Simulation summary

Task: estimate the r2SCAN+rVV10 result for initially clean Ru(10-10) after adsorption of 4.4 F atoms per nm² (0.92 nm² cell) (remark: from a provisional projection; its electronic state is in doubt; r2SCAN+rVV10's magnetism here may be an artefact).
Answer: average F–Ru ICOHP of added F bonded to 2 Ru -2.21 eV and mean fluorine–ruthenium bond order (ICOBI) for added fluorine bound to 2 Ru 0.26

Q: What does harmonic transition-state theory on optB88-vdW//rev-vdW-DF2 give for the reaction SiHCl3* → SiCl3* + H* on Ni/Si-terminated NiSi(111) precovered with 7.8 Ni per nm² (1.16 nm² cell) (remark: the same calculation in rev-vdW-DF2 missed its lab check on clean surfaces' barriers; an adsorbed state may be short-lived; it may split as it lands; no saddle, as the path falls straight to the products; may be too fast, as any rise to the separated fragments isn't counted)?
A: The log10 k_fwd (s⁻¹) at 200 °C is 11.1, the log10 k_fwd (s⁻¹) at 300 °C is 11.3 and the log10 k_fwd (s⁻¹) at 400 °C is 11.5.

Task: estimate the r2SCAN on HSE06 geometries result for a Zn substitutional on Ti in antiferrodistortive O3SrTi (charge -1, spin 1/2, about C1 symmetry, nucleus: O with 2 Ti at 1.89 to 2.08 Å and 3 Sr at 2.70 to 2.79 Å, 5.1 Å from the atom with the most spin) (remark: this charge is never the stable one; some of the distortion may be the host's own; the sign means little, as η is near 1).
Answer: ¹⁷O quadrupolar coupling constant C_Q 1.13 MHz

Q: What does DD-r2SCAN give for a Zr substitutional on Si complexed with the O self-interstitial in α-quartz O2Si (P3_221) (in its lowest form at each charge) (remark: not checked against measurements)?
A: The relaxation volume of the defect with charge -1, electron chemical potential at the VBM is 33.0 Å3 and the relaxation volume (charge state -1, electron reservoir at the CBM) is 12.3 Å3.